Calculated properties

GGA-PBEsol predicts that InB3Al2N6 [P3m1, No. 156] has a reciprocal of the direction-averaged inverse hole effective mass of 1.123 m0.
GGA-PBEsol gives CsMgBi [P4/nmm] a reciprocal of the direction-averaged inverse hole effective mass of 0.392 m0, a Hill shear modulus of 11.06 GPa, a VRH Young's modulus of 27.34 GPa, an elastic constant C11 of 42.21 GPa and an elastic constant C12 of 5.85 GPa.